First-principles data

crystal & space group & system & functional & remark & Fermi contact hyperfine coupling a$_{iso}$ of ¹⁷O [MHz] & axial component of the ¹⁷O hyperfine tensor, (A∥ − A$_{iso}$)/2 [MHz] \\
\hline
rutile GeO2 & P42/mnm & Rh on Ge's site, charge +1, spin 1, about D2h symmetry, nucleus: O with 3 Ge at 1.88 to 1.90 Å, 3.92 Å from the atom with the most spin, mean of 8 alike & r²SCAN on HSE06 geometries & in a test radical the isotropic part was over 25% off the all-electron value & -0.74 & -0.80 \\